| Compound | System | Theory | Remark | C-O bond length in the transition state (breaking bond) [Å] | Imaginary frequency of the transition state (magnitude, rigid slab) [1/cm] | net Bader charge on the adsorbate in the activated complex [e] | ΔZPE‡ (forward) [eV] |
|---|---|---|---|---|---|---|---|
| surface reaction CH3OH_ads → CH3_ads + OH_ads over Mo(110) | - | rev-vdW-DF2 | a lower path, on which other bonds change too, may exist | 2.00 | 482 | -0.42 | -0.17 |
| cyclo[C(CH2CH3)(O)CHCHCHCH]* → EtCp* + O* on Ru(10-15) | - | rev-vdW-DF2 | - | 1.82 | 313 | -0.91 | -0.05 |
| OCHNCHC(O)O* dissociation to OCHNCHCO* + O* at the (111) surface of copper | - | rev-vdW-DF2 | - | 2.50 | 41 | -1.47 | -0.05 |
| CH2OH dissociation into CH2 and OH on the Si-terminated (011) surface of IrSi (lattice axes b < a < c) | - | rev-vdW-DF2 | - | 1.88 | 269 | -0.53 | -0.06 |
| elementary step CH2OH* → CH2* + OH* on the Ru/Si-terminated (110) surface of RuSi in the CsCl structure type | - | rev-vdW-DF2 | - | 2.02 | 289 | -0.69 | -0.08 |
| COH* dissociation into OH* and C* on the Al-terminated Al3Ta(110) surface | - | rev-vdW-DF2 | - | 1.79 | 310 | -2.46 | -0.03 |
| surface reaction CO2_ads → CO_ads + O_ads on Ir(111) with 3.9 × 10¹⁴ cm⁻² of preadsorbed CH | supercell area of 1.03 nm² | rev-vdW-DF2 | - | 1.88 | 320 | -0.75 | -0.05 |
| CHCO* dissociation to CHC* + O* at the (0001) surface of cobalt | - | rev-vdW-DF2 | - | 1.80 | 515 | -1.32 | -0.05 |
| the reaction CHCO* → CHC* + O* on Pt(111) | - | rev-vdW-DF2 | - | 2.05 | 379 | -0.74 | -0.08 |
| CHCO* dissociation to CHC* + O* at the (111) surface of nickel | - | rev-vdW-DF2 | - | 1.85 | 474 | -1.17 | -0.04 |
| COH* dissociation into OH* and C* on the Si-terminated NiSi2(111) surface | - | rev-vdW-DF2 | - | 1.93 | 375 | -1.89 | -0.06 |
| scission of HCHO* into CH2* and O* on Si-terminated MnP-type RhSi(011) (cell axes ordered b < a < c) | - | rev-vdW-DF2 | - | 2.26 | 340 | -1.30 | -0.08 |